At the HSE06 hybrid DFT level, sodium barium aluminum oxide (NaBa2AlO4) [Pnma] shows a ΔEf of -2.6 eV atom⁻¹.
Experiment gives Na2Mo2O7 (orthorhombic, Cmce) a formation enthalpy of -2361 kJ/mol (298 K). According to r2SCAN meta-GGA, sodium molybdenum oxide (Na2Mo2O7) [C2/m] has a ΔEf of -2.2 eV atom⁻¹.
At the r2SCAN meta-GGA level, LiYGe [F-43m] shows a ΔEf of -0.7 eV atom⁻¹.
According to r2SCAN+rVV10, cesium tantalum tin antimonide (CsTa3SnSb2) [C2/m] has a ΔEf of -0.3 eV atom⁻¹.
According to DFT (PBEsol), CaRh3Ga2 [P6/mmm] has a ΔEf of -0.6 eV atom⁻¹.
At the DFT (PBEsol) level, titanium aluminum nitride (Ti2Al3N) [P6_3/mmc] shows a ΔEf of -0.8 eV atom⁻¹.
At the r2SCAN meta-GGA level, Ba6Ge14Si9TeO54 [P3] shows a ΔEf of -2.4 eV atom⁻¹.
At the rev-vdW-DF2 level, PdGaGeIrTe2 [Pca2_1] shows a ΔEf of -0.4 eV atom⁻¹.
According to r2SCAN+rVV10, AsS3 [P1] has a ΔEf of -0.1 eV atom⁻¹.
At the r2SCAN meta-GGA level, tungsten rhenium nitride (W3ReN8) [P-6m2] shows a ΔEf of -0.2 eV atom⁻¹.
At the r2SCAN meta-GGA level, Ba2As7I [P2_13] shows a ΔEf of -0.8 eV atom⁻¹.
At the r2SCAN meta-GGA level, Fe2Pd5Pt2 intermetallic [C2/m] shows a ΔEf of -0.2 eV atom⁻¹.